Simulation summary

| Formula | Symmetry | Case | Functional | Remark | Result |
|---|---|---|---|---|---|
| the reaction SiI2(CH3)2* → SiI(CH3)2* + I* on Cu(111) | - | - | harmonic transition-state theory on optB88-vdW//rev-vdW-DF2 | the same calculation in rev-vdW-DF2 missed its lab check on barriers | log10 k_fwd (s⁻¹) at 200 °C 7.8; log10 k_fwd (s⁻¹) at 300 °C 8.7; log10 k_fwd (s⁻¹) at 400 °C 9.3; log10 of the reactive sticking coefficient at 300 °C -1.0 |
| Si–O bond cleavage in Si(OSiH₃)F₂-OSiH₃ (a cluster model of SiO₂) by aqueous F⁻ in the presence of NH₄⁺ | - | associative route in 1 M pre-associated etchant with 3 extra explicit solvent waters, an alternative to the lowest-lying route located | ωB97M-V/C-PCM//B3LYP-D4 | this method missed its lab check | largest free energy barrier at 25 °C measured from the reactants or any preceding minimum 59.8 kJ/mol |
| gas-phase ion-pair formation e⁻ + BMe2(AsH3) → BMe(AsH3)⁺ + CH3⁻ + e⁻ | - | - | r²SCAN-D4//ωB97X-D3(BJ) | not checked against measurements; the neutral has a lower form | thermodynamic threshold (T = 0 K) 10.11 eV |
| interstitial F in amorphous In-Ga-Zn oxide (In:Ga:Zn = 4:1:1) | - | at a site where it rests at charge -1 as a fluoride ion, with F bonded to In at 2.16 Å, In at 2.27 Å, Zn at 2.41 Å, Fermi level at the conduction band minimum, against ½F2 | r²SCAN | a learned potential made the glass; not checked against measurements; one site in one model | formation energy in charge state -1 -3.23 eV |
| bare β-Si3N4(0001) | - | C atom (in C3H9Si; bonded to 3 H and Si; C-Si 1.87 Å) of the adsorbed product of the step SiMe3(NMe2) → SiMe3* + NMe2*, coverage 0.67 per nm² | r²SCAN on r²SCAN+rVV10 geometries | the surface is metastable, as it has a lower form; the product may have lower forms | initial-state Bader charge of C (no core hole) -0.72 e; final-state Bader charge of C, including the core-hole charge -1.40 e; gain in QTAIM electron population of the adsorbate due to the core hole (exaggerates the charge transfer) 0.17 |
| CaSi | Cmcm | Si–vacancy pair on the Ca sublattice | RPBE + transition-state theory with r²SCAN vibrations | the same calculation in r2SCAN missed its lab check on diffusion in compounds; a lower path may exist | base-10 logarithm of the b-axis defect diffusivity in cm²/s at 300 °C -9.4 |
| a-In–Ga–Zn–O with cation ratio In:Ga:Zn = 1:2:1 | - | Zn atom (bonded to 4 O; to 5 O without the defect; 2.42 Å from the defect) at an O vacancy holding two H (charge 0; as two H on metals; the missing O was bonded to 1 In, 2 Ga and 1 Zn; nearest metals Ga at 1.8 Å, Ga at 2.1 Å, In at 2.1 Å, Zn at 2.6 Å and Zn at 3.6 Å) | r²SCAN | such values missed their lab check; a learned potential made the glass | electric quadrupole interaction constant C_Q(⁶⁷Zn) 25.2 MHz; ηQ 0.37 |
| sinoite (Si₂N₂O) | - | vacant oxygen site next to a nitrogen-on-oxygen antisite (Va_O–N_O), charge +2, spin 1/2, about Cs symmetry, nucleus: Si with 1 O at 1.62 Å and 3 N at 1.72 to 1.73 Å, 3.22 Å from the atom with the most spin, mean of 2 alike | DD-PBE0 on HSE06 geometries | the isotropic part lacks core polarization | ²⁹Si isotropic hf coupling (Axx + Ayy + Azz)/3 1.52 MHz; silicon-29 dipolar hyperfine coupling constant (A∥ − A_iso)/2 -0.38 MHz |
| clean Ru(0001) | - | band of the up-and-down vibration of H bonded to three Ru (mixed with the rock of CH3 bonded to O; one mode per cell) at the reacting site before the step OMe* + H* → MeOH (earlier: MeOH dissociates at a bond to H), cell covering 1.0 square nanometres | GGA-PBEsol | not checked against measurements | surface-normal component of the infrared intensity per cell 0.2 km/mol |
| monoclinic HfO₂(001) slab supported on non-crystalline SiO₂ | - | O atom (bonded to 3 Hf at 2.03 to 2.24 Å; 2.2 Å from the defect's centre; 2.9 Å into the monoclinic HfO2 from the interface) at an O vacancy (charge +2; 1.8 Å into the monoclinic HfO2 from the interface) in a stack | PBEsol ΔSCF on HSE06 geometries | atoms' shifts narrowly missed their lab check; one small model of the interface; atoms move off their sites | O 1s CLS vs. the same atom with the defect absent 0.70 eV; ΔEB^initial(O 1s) vs. the same atom without the defect 0.82 eV; O 1s ΔBE, final-state part (with defect minus without, same atom) -0.12 eV |
| a-GaZnO (Ga:Zn = 1:2) | - | O atom (bonded to 1 Ga and 3 Zn; 3.16 Å from the defect) at interstitial H (charge -1; as H on metal; nearest metals Zn at 1.6 Å, Zn at 1.8 Å, Zn at 2.8 Å, Zn at 3.2 Å and Ga at 3.3 Å) | r²SCAN | such values missed their lab check; a learned potential made the glass; usually not the lowest form at this charge; includes a lasting rearrangement of the glass | nuclear quadrupole coupling constant C_Q of ¹⁷O 1.67 MHz; ηQ 0.16 |
| the aqueous oxidation of the Ge-Si bond of GeH3-SiH3 (a cluster model of SiGe) by HO2⁻ | - | 3 further explicit waters, etchant at 1 mol/L, multistep oxidation | B3LYP-D4/C-PCM | this method missed its lab check; ωB97M-V's barriers for Ge and SiGe are far above those from measured etch rates | Gibbs free energy at 25 °C of the upper point relative to the lower point (points taken from the ωB97M-V barrier) 53.6 kJ/mol |
| the reaction Al(CH3)3Cl* + TaCl4* → Al(CH3)2Cl* + Ta(CH3)Cl4* on Al-terminated Al3Ta(110) | - | - | optB88-vdW//rev-vdW-DF2 | this method puts whole depositions too far uphill; the program warned about an electronic state | reaction energy relative to isolated adsorbed species, without coadsorbate interactions 0.31 eV |
| wurtzite BeO | - | interstitial hydrogen (Hᵢ) diffusion, path: the lowest for long-range travel within one plane, charge +1 | r²SCAN | not checked against measurements | migration energy barrier 0.70 eV |
| wurtzite GaN | P63mc | F on N's site, charge +1, spin 1/2, about Cs symmetry, nucleus: N with 4 Ga at 1.94 to 1.95 Å, 1.95 Å from the atom with the most spin, mean of 2 alike | PBEsol on HSE06 geometries | this charge is never the stable one | isotropic ¹⁴N hfcc 21.6 MHz; dipolar hyperfine coupling T of ¹⁴N (A∥ = A_iso + 2T) 2.41 MHz; e²Qq/h (¹⁴N) -0.17 MHz; ∫(ρ↑ − ρ↓) dV over the atom's Voronoi cell 0.056 electrons |
| a-In–Ga–Zn–O with cation ratio In:Ga:Zn = 2:2:1 | - | O atom (neighbours Ga at 1.95 Å (which has 6 O), In at 2.12 Å (5 O), Zn at 2.18 Å (5 O), In at 2.27 Å (5 O); 2.4 Å from the defect) at interstitial H (charge -1; as H on metal; nearest metals Zn at 1.8 Å, In at 1.8 Å, Ga at 2.5 Å, Ga at 3.1 Å and In at 3.2 Å) | r²SCAN ΔSCF | not checked against measurements; a learned potential made the glass; usually not the lowest form at this charge; without the cell's charged background, about 0.2 eV higher per unit of positive charge | O 1s core-level shift (CLS) from the mean O binding energy in the pristine film -0.55 eV |
| K–Ni pair (neutral atoms, isolated) | - | K → Ni (at rest), vs. E_lab, classical scattering on the repulsive part of V(r), lowest state found | scalar-relativistic r²SCAN | not checked against measurements | nuclear stopping cross-section εn at an incident energy of 167 eV 242 eV Å²; nuclear stopping cross-section εn at an incident energy of 500 eV 438 eV Å²; nuclear stopping cross-section εn at an incident energy of 1666 eV 789 eV Å²; nuclear stopping cross-section εn at an incident energy of 4998 eV 1150 eV Å² |
| Ti–Sn pair (neutral atoms, isolated) | - | different orbitals for different spins, lowest state found | scalar-relativistic r²SCAN | - | expectation value of the S² operator with the atoms 0.25 Å apart 2.01; expectation value of the S² operator with the atoms 0.3 Å apart 2.01; expectation value of the S² operator with the atoms 0.35 Å apart 2.01; expectation value of the S² operator with the atoms 0.4 Å apart 0.00; expectation value of the S² operator with the atoms 0.45 Å apart 0.00; expectation value of the S² operator with the atoms 0.5 Å apart 2.01 |
| amorphous-phase Ta₂O₅ | - | reaction Ta-O + H2O → Ta-OH + H-O of one molecule with one Ta-O bond, attack at the Ta of one TaO6 unit, 2.05 Å bond taken as typical, leaving O shared by 3 Ta at 108° and 124° to this bond | r²SCAN on r²SCAN+rVV10 geometries | the same calculation in r2SCAN+rVV10 missed its lab check on reaction energies; a learned potential made the glass; other bonds change too; the search is unsure in glasses with a metal; the attacked bond doesn't fully break | reaction energy relative to the gas-phase molecule and the pristine glass (negative = exothermic) 0.17 eV |
| Mo3Si | Pm-3n | (100) surface, outer planes as cut: Mo/Mo2Si/Mo/Mo2Si at depths of 0.0/1.2/2.4/3.7 Å | RPBE//rev-vdW-DF2 | not checked against measurements | work function φ 3.8 eV |
| amorphous SiO₂ with a surface OH concentration of 4.1 per nm² | - | reaction O-H* + O-Hf(NEtMe)3* → (O)2Hf(NEtMe)2* + HNEtMe (later ligand exchange; following O-H* + Hf(NEtMe)4 → O-Hf(NEtMe)3* + HNEtMe; the grafted Hf is bonded to one O of the surface), cell cross-section 1.45 nm² parallel to the surface | transition-state theory on ωB97M-V//r²SCAN+rVV10 | r2SCAN+rVV10 missed its lab check on barriers; may be largely strain; one patch of a glass that a learned potential made | log k (base 10, s⁻¹), 100 °C 11.0; log k (base 10, s⁻¹), 200 °C 11.5; log k (base 10, s⁻¹), 300 °C 11.8; log k (base 10, s⁻¹), 400 °C 12.1 |
| lone Co atom on a substrate-free pristine 1H-MoTe₂ single layer | - | where the atom settles on the sheet | r²SCAN+rVV10 | - | q_Bader(Co) 0.12 e; Hirshfeld spin moment of Co 1.28 μB; net spin moment 1 μB; shortest Co-Te distance 2.36 Å; shortest Co-Mo distance 2.64 Å |
| midpoint configuration between AbC AcB and AbC BaC in antiparallel-stacked bilayer PtS₂ | - | site order bottom to top, uppercase = anion, E_ext = D/ε0 along +z (up), fixed ions | DFT-LDA | not checked against measurements | energy difference relative to the AbC AcB configuration under an applied vertical field of 2 V/nm 31.62 meV per unit cell |
| reaction Rh(C2H4)(acac)* → Rh(acac)* + C2H4* on Rh(111) | - | acac: acetylacetonate | r²SCAN+rVV10//rev-vdW-DF2 | this method puts whole depositions too far uphill; the slab's lower magnetic state isn't used | reaction energy relative to isolated adsorbed species, without coadsorbate interactions 0.32 eV |
| polar orthorhombic (Pca21) Hf0.5Zr0.5O2 with Sc on 6.25% of the cation sites and Ta on 6.25% of the cation sites | - | stress-free, one quasi-random Hf14Zr14Sc2Ta2O64 cell, uniform polarization reversal with the polar and spacer layers swapping roles | GGA-PBEsol | not checked against measurements; another path to the same state is lower | energy barrier for polarization reversal 87.5 meV per formula unit |
| methylated silica glass (SiCOH) with three Si atoms per methyl group (simulation cell Si₃₀C₁₀O₅₅H₃₀) | - | one NO molecule, at one cell's bottleneck, in a ring of 12 Si and 12 O atoms, centred 1.24 Å from the nearest atom of the undisturbed glass, closest contact O to H 2.21 Å, at the transition state | r²SCAN+rVV10 | the glass is a bond-switching model; the search can miss sites where the gas takes an electron or reacts; the top is approximate, as no saddle converged | total Bader charge of the molecule -0.03 e; on-molecule spin as a fraction of the free-molecule spin (S/S_free) 0.97; bond length r of the molecule 1.167 Å; largest shift in position of a host atom 1.43 Å; ΔE_strain of the amorphous host 0.38 eV |
| substitutional Mo on Ni sites at the Σ3 (112)[1-10] STGB in CsCl-structured NiAl | - | solute coverage of 1.24 nm⁻² | PBEsol + Landauer transport | the same calculation in r2SCAN missed its lab check on pure metals' clean boundaries; may not be converged | solute-induced increase in specific grain boundary resistance 0.318 fΩ m²; area-specific resistance 0.599 fΩ m²; mean electron reflectivity 38.6 %; G/A (Landauer) 0.6449 ×10¹⁵ S/m² |
| Si-terminated fluorite CoSi2(111) / one sheet of h-BN / Si-terminated fluorite CoSi2(111) junction | - | listed from the bottom up, matched at 4:9:4 surface cells, close-packed rows parallel, the two leads twinned, taking the sheet's zigzag rows | PBEsol + Landauer transport | the same calculation in r2SCAN missed its lab check on sharp joins of pure metals; an idealized interface | area-specific resistance 28.8 fΩ m²; mean electron reflectivity 96.0 %; G/A (Landauer) 0.03329 ×10¹⁵ S/m² |
| Ru–Bi pair (neutral atoms, isolated) | - | different orbitals for different spins, lowest state found | scalar-relativistic r²SCAN | - | N↑ − N↓ at 0.9 Å separation 3; N↑ − N↓ at 1 Å separation 3; N↑ − N↓ at 1.1 Å separation 3; N↑ − N↓ at 1.2 Å separation 3; N↑ − N↓ at 1.3 Å separation 3; N↑ − N↓ at 1.4 Å separation 1 |
| AlMe2Cl adsorbed on fluorinated β-Ga2O3(010), with 2.9 terminal F and 8.7 bridging F per nm² | - | non-dissociative adsorption, θ = 0.73 nm⁻² | HSE06-D3//r²SCAN+rVV10 | not checked against measurements; counts from the monomer, though the vapour can be largely dimers; the surface is metastable, as it has a lower form; at best metastable, as a reacted form is lower in r2SCAN+rVV10 | adsorbate binding energy Eb (more negative = stronger binding) -2.30 eV |
| W | Im-3m | self-supporting film (orientation (110), thickness 0.9 nm), number of atomic layers N = 4 | r²SCAN | not checked against measurements | E − E_bulk per atom at 0 K 0.783 eV/atom; energy relative to bulk, normalised to the nominal surface area (T = 0 K) 3.53 J m-2 |
| diamond cubic Si | Fd-3m | interstitial Fe, net spin 3 μB at charge +1 and 2 μB at charge 0 | HISS | this level is far from its measurements; from an extrapolated curve; such barriers missed their lab check, and real ones can be far lower | classical h⁺ capture barrier (CCD curve crossing, q_initial = 0) 2.48 eV |